First-principles data

| Formula | Case | Method | Remark | Surface segregation energy from a substitutional site in bulk Ru, solute at its most stable site on either fracture surface (negative if bound) [eV] |
|---|---|---|---|---|
| Mn at the symmetric [1-100] tilt grain boundary with (11-24) boundary plane in hcp Ru | 0.65 nm² per solute atom | r²SCAN | not checked against measurements; the host has moments that may be an artifact | -1.22 |